Computed values

## hydrogen interstitial near the interface between orthorhombic Hf0.5Zr0.5O2(100) and amorphous Al2O3, on the a-Al2O3 side, 0.1 Å from interface 1, bonds: 1 O at charge +1, 2 Al at charge -1
r2SCAN meta-GGA results
remark: one site in one model; its depth differs with its charge; the same calculation in HSE06 missed its lab check
trap level Et(+1/-1) referenced to EV of orthorhombic Hf0.5Zr0.5O2: 3.22 eV